Simulation summary

gas-phase conversion of Ta(CH3O)3F2 to Ta(CH3O)4F via protonolysis by CH3OH with release of HF
functional: transition-state theory with Eckart tunneling on ωB97M-V//ωB97X-D3(BJ)
remark: this method missed its lab check on rates; a lower saddle may exist
high-pressure-limit log₁₀(reaction efficiency per collision) at 100 °C: -6.7
high-pressure-limit log₁₀(reaction efficiency per collision) at 200 °C: -6.5
high-pressure-limit log₁₀(reaction efficiency per collision) at 300 °C: -6.4
high-pressure-limit log₁₀(reaction efficiency per collision) at 400 °C: -6.2

gas-phase CH4 activation by Ir(CH2CHCH2)(CO)3 through oxidative addition to yield IrH(CH2CHCH2)(CH3)(CO)3
functional: transition-state theory with Eckart tunneling on ωB97M-V//ωB97X-D3(BJ)
remark: this method missed its lab check on rates; may be far slower at low pressure
high-pressure-limit log₁₀(reaction efficiency per collision) at 100 °C: -25.5
high-pressure-limit log₁₀(reaction efficiency per collision) at 200 °C: -20.8
high-pressure-limit log₁₀(reaction efficiency per collision) at 300 °C: -17.8
high-pressure-limit log₁₀(reaction efficiency per collision) at 400 °C: -15.6

the gas-phase protolysis Ni(CH2CHCH2)Cp + CH3CH(CH3)OH → Ni(CH3CH(CH3)O)Cp + CH3CHCH2
functional: transition-state theory with Eckart tunneling on ωB97M-V//ωB97X-D3(BJ)
remark: this method missed its lab check on rates; needs a change of spin, so may be far slower; another path, which needs no crossing of spins, may set the rate
triplet-channel log_10(reaction probability per collision) at 100 °C and p → ∞: -12.8
triplet-channel log_10(reaction probability per collision) at 200 °C and p → ∞: -11.3
triplet-channel log_10(reaction probability per collision) at 300 °C and p → ∞: -10.3
triplet-channel log_10(reaction probability per collision) at 400 °C and p → ∞: -9.6

the gas-phase oxidative addition Co(CH2CHCH2)(CO)2 + H2O → CoH(CH2CHCH2)(OH)(CO)2
functional: transition-state theory with Eckart tunneling on ωB97M-V//ωB97X-D3(BJ)
remark: this method missed its lab check on rates; may be far slower at low pressure
high-pressure-limit log₁₀(reaction efficiency per collision) at 200 °C: -20.6

the gas-phase protolysis GeH2F2 + HF → GeHF3 + H2
functional: transition-state theory with Eckart tunneling on ωB97M-V//ωB97X-D3(BJ)
remark: this method missed its lab check on rates
high-pressure-limit log₁₀(reaction efficiency per collision) at 100 °C: -22.1
high-pressure-limit log₁₀(reaction efficiency per collision) at 200 °C: -18.2
high-pressure-limit log₁₀(reaction efficiency per collision) at 300 °C: -15.7
high-pressure-limit log₁₀(reaction efficiency per collision) at 400 °C: -13.8

gas-phase conversion of SiHCl2I to SiCl2I2 via protonolysis by HI with release of H2
functional: transition-state theory with Eckart tunneling on ωB97M-V//ωB97X-D3(BJ)
remark: this method missed its lab check on rates
high-pressure-limit log₁₀(reaction efficiency per collision) at 100 °C: -29.8
high-pressure-limit log₁₀(reaction efficiency per collision) at 200 °C: -24.4
high-pressure-limit log₁₀(reaction efficiency per collision) at 300 °C: -20.8
high-pressure-limit log₁₀(reaction efficiency per collision) at 400 °C: -18.3

gas-phase protolysis Ni(EtCp)2 + CH3OH → Ni(CH3O)(EtCp) + EtCpH, EtCpH: 1-ethylcyclopentadiene
functional: transition-state theory with Eckart tunneling on ωB97M-V//ωB97X-D3(BJ)
remark: this method missed its lab check on rates
high-pressure-limit log₁₀(reaction efficiency per collision) at 100 °C: -17.8
high-pressure-limit log₁₀(reaction efficiency per collision) at 200 °C: -15.3
high-pressure-limit log₁₀(reaction efficiency per collision) at 300 °C: -13.6
high-pressure-limit log₁₀(reaction efficiency per collision) at 400 °C: -12.4

gas-phase ligand-exchange reaction RhH(CO)4 + In(CH3)3 → Rh(CH3)(CO)4 + InH(CH3)2
functional: transition-state theory with Eckart tunneling on ωB97M-V//ωB97X-D3(BJ)
remark: not checked against measurements; a far lower saddle may exist
high-pressure-limit log₁₀(reaction efficiency per collision) at 100 °C: -29.9
high-pressure-limit log₁₀(reaction efficiency per collision) at 200 °C: -24.9
high-pressure-limit log₁₀(reaction efficiency per collision) at 300 °C: -21.6
high-pressure-limit log₁₀(reaction efficiency per collision) at 400 °C: -19.2